Calculated properties

Q: What does r²SCAN give for ScSnF7 [Imma]?
A: The shear modulus G is 16 GPa and the E-modulus is 39 GPa.

Task: estimate the r2SCANh result for Na2MgMn2P2H2 [I4/mmm].
Answer: r2SCANh band gap 1.34 eV and ΔE_g (smallest vertical gap minus band gap, r²SCANh) 0.74 eV

Q: What does r2SCAN+rVV10 give for CdTh5Se4 [I4/m]?
A: The magnetic moment per atom is 0.00 μB per atom.

Q: What does r2SCAN+rVV10 give for Rb2CuPd2S4 [Fmmm]?
A: The formation energy from the elements is -0.78 eV atom⁻¹.

Q: What does r²SCAN give for CuGe2O5 [P1]?
A: The cell volume per atom is 9.7 Å³/atom.

Task: estimate the r2SCAN+U result for CuVF4 [P2_1].
Answer: magnetic moment per atom 0.33 μB per atom

Q: What does r²SCAN give for Mg2InO4 [Fd-3m]?
A: The cell volume per atom is 11.7 Å³/atom.

Task: estimate the r²SCAN result for ThFe [Cmcm].
Answer: magnetic moment per atom 0.00 μB per atom

Q: What does SCAN give for VO2F (vanadium dioxyfluoride) [P1]?
A: The density is 3.66 g/cm³.

Task: estimate the r2SCAN+rVV10 result for LaRuF7 [P21].
Answer: cell volume per atom 15.6 Å³/atom

Experimentally, V2O5 (Pmmn) has a cohesive energy of 5.56 eV per atom. Experimentally, V2O5 (shcherbinaite, Pmmn) has a density of 3.36 g/cm³ (synthetic).
Q: What does r2SCAN+rVV10 give for V2O5 (vanadium pentoxide) [P2_1/m]?
A: The density is 3.42 g/cm³, the energy relative to competing phases is 24 meV/atom and the cohesive energy is 5.93 eV atom⁻¹.

Task: estimate the r2SCAN+rVV10 result for AgGeSiTe4 [C2] (NSP calculation).
Answer: formation energy from the elements -0.03 eV atom⁻¹